Calculated properties

Formula & Space group & Case & Functional & Remark & Result & observed \\
\hline
HgNiF$_5$ & C2/m, No. 12 & - & r2SCAN+U & - & formation energy -1.74 eV/atom & - \\
AgMg$_2$AlS$_4$ & Pnma, No. 62 & - & HSEsol & - & calculated band gap 3.71 eV & - \\
CoO(OH) & C2/m, No. 12 & - & r2SCAN & - & formation energy -1.24 eV/atom & - \\
TlCrS$_2$ & R3m, No. 160 & - & r2SCAN & - & net magnetic moment 0.00 μB/atom & TlCrS2 (phase not stated): saturation moment per atom 0.497 μB (powder, 3 K) \\
Cs$_3$La$_2$Cl$_9$ & P$\bar{3}$m1, No. 164 & - & r2SCAN+rVV10 & - & density 3.40 g/cm³; energy above competing phases 85 meV/atom; cohesive energy 4.21 eV/atom & - \\
NaMn$_2$AsSe & I4mm, No. 107 & - & r2SCAN & - & volume 22.7 Å³/atom & - \\
LiDyS$_2$ & R$\bar{3}$m, No. 166 & - & r2SCAN & - & volume 20.3 Å³/atom & - \\
1T-ZrS$_2$ & - & - & r2SCAN+rVV10 & - & volume 22.8 Å³/atom & - \\
Cs2ScInF6 & Fm-3m & - & r2SCAN & - & density 4.43 g/cm³; energy above competing phases 49 meV/atom; cohesive energy 4.60 eV/atom & - \\
Mn$_4$AsTe$_3$ & P$\bar{6}$m2, No. 187 & double counting: following, kelvin: 600 & PBEsol+DMFT at 600 K & - & magnetic ions' share of the states at the poorer edge of the gap by DMFT, taken as 0 if there is no gap or a wide band sets it 0.0 % & - \\
skutterudite Co$_2$Ge$_3$Te$_3$ & - & - & HSE06 & - & calculated band gap 1.10 eV & band gap 0.77 eV (n-type) \\
SrEuZr$_2$O$_6$ & Cmmm, No. 65 & - & r2SCAN & the crystal is unstable & energy to give off O2 11.36 eV per molecule & - \\